elementary step CH3CC(O)CHC* + * → CH3C* + CCHCO* on Ru(0001) by r2SCAN+rVV10//rev-vdW-DF2 (remark: the same calculation in rev-vdW-DF2 missed its lab check) -> barrier height from the adsorbed reactant to the transition state 0.34 eV
reaction MoCp2* → Mo(cyclo[CCHCHCHCH])(Cp)* + H* on Mo(321) by optB88-vdW//rev-vdW-DF2 (remark: the same calculation in rev-vdW-DF2 missed its lab check) -> barrier height from the adsorbed reactant to the transition state 0.53 eV
reaction Rh(acac)(CO)2* → Rh(CH3C(O)CHC(CH2)O)(CO)2* + H* on Rh(111) precovered with 5.7 NH per nm², 1.57 nm² cell, acac: acetylacetonate by optB88-vdW//rev-vdW-DF2 (remark: the same calculation in rev-vdW-DF2 missed its lab check on clean surfaces' barriers; the barrier may be too high, as the path starts above the reactants' lowest state) -> barrier height from the adsorbed reactant to the transition state 0.92 eV, apparent activation energy relative to the gas-phase reactant -1.61 eV, ΔΔE_TS (covered − clean, each vs. gas phase) 1.23 eV